Computed values

formula & space group & system & method & remark & result & experiment \\
\hline
hexagonal Rb5CuSe3 & P-62m & +1% (11-20) biaxial strain & DFT (PBE) & without LO-TO splitting & highest-frequency Γ mode without LO–TO splitting 168 cm-1 & - \\
hexagonal V2STe2 & P-6m2 & - & PET-OMat-S (machine-learned potential) & without LO-TO splitting & highest-frequency Γ mode without LO–TO splitting 434 cm-1 & - \\
hexagonal Cd3SeTe2 & P63mc & - & DFT (PBE) & - & calculated direct gap E_g,dir 0.259 eV & - \\
trigonal MnNbCl6 & P-31m & - & rev-vdW-DF2 & - & total magnetic moment per atom 0.50 μ_B/atom & - \\
bcc Cr & - & external pressure of 3 GPa & DFT-LDA & - & density of states within about 0.2 eV of the Fermi energy 0.683 states/eV per atom; average electron speed at the Fermi level 5.644 10⁵ m/s; directionally averaged bare plasma frequency 7.793 eV; mean ρ_0 × λ over crystal directions 5.309 10⁻¹⁶ Ω m² & - \\
rhombohedral ErTaC2 & R-3m & - & r2SCAN meta-GGA & - & mean atomic volume 12.7 A^3/atom & - \\
rhombohedral YInAlGaO6 & R3 & +0.5% (0001) biaxial strain & r²SCAN+D3(BJ)-ATM & - & electron effective mass 0.35 m_0 & - \\
monoclinic GeSi5N8 & Pm & -1.2% (100) biaxial strain & GFN1-xTB (tight binding) & - & mean atomic volume 11.4 A^3/atom & - \\
hexagonal Pb3Si3N8 & P-6 & - & DFT (PBE) & doubtful: it includes the strain energy of another functional's geometry & formation enthalpy 0.17 eV/atom & - \\
trigonal In3NPAs & P3m1 & - & DFT (PBE) & doubtful: it includes the strain energy of another functional's geometry & formation enthalpy 0.05 eV/atom & - \\
rhombohedral Mg2CdCo3O6 & R3 & - & HSE06 hybrid DFT & not the ground state & maximum site-projected spin moment 2.495 μ_B & - \\
cubic SrF2 & Fm-3m & +1.2% biaxial strain in the (110) plane & DFT (PBEsol) & without LO-TO splitting & highest-frequency Γ mode without LO–TO splitting 285 cm-1 & unstrained SrF2 (fluorite, Fm-3m): highest zone-centre phonon 383 cm⁻¹ (300 K) \\